DFT results

DFT (PBEsol) run on Sn2ZnCdAs4 (space group I-4, No. 82), at 1.5 GPa (remark: without LO-TO splitting) finished: top optical phonon = 237 cm-1
PET-OMat-S (machine-learned potential) run on Hg2MgTe3 (space group Imm2, No. 44), at 2 GPa finished: lowest optical phonon at the zone centre (negative if imaginary) = 20.41 cm⁻¹
r2SCAN+SOC run on BaCu4Sb2 (space group Cmmm) finished: volume = 21.2 Å³/atom
PET-MAD-S 1.6 (machine-learned potential) run on SnAl2GeSe3S (space group Cm, No. 8) finished: elastic Debye temperature = 242.5 K
DFT (r2SCAN) run on TaV (space group Cmmm, No. 65) finished: energy of formation = 0.09 eV/atom
DFT (r2SCAN) run on SrCdSn2O6 (space group R3) finished: computed band gap = 1.96 eV
DFT (r2SCAN) run on TaWGeSi3 (space group P4mm) finished: resistivity times mean free path, ρλ (along c) = 59.70 10⁻¹⁶ Ω m²
DFT (PBEsol) run on MnAuCaSi2 (space group I-4m2, No. 119) finished: bulk modulus = 95 GPa
PBEsol+D3 run on In2PBi (space group I-42d, No. 122) finished: computed band gap = 0.00 eV
MACE-MPA-0 (machine-learned potential) run on Zn3Mg3S2Se4 (space group Cm, No. 8), under uniaxial strain of -1% in the [010] direction finished: volume = 24.1 Å³/atom
LDA (VWN) run on NiSrF6 (space group R-3m, No. 166) finished: computed smallest direct gap = 1.327 eV
PET-OMAD-S (machine-learned potential) run on Sc2SiTe (space group R-3m, No. 166) finished: volume = 22.2 Å³/atom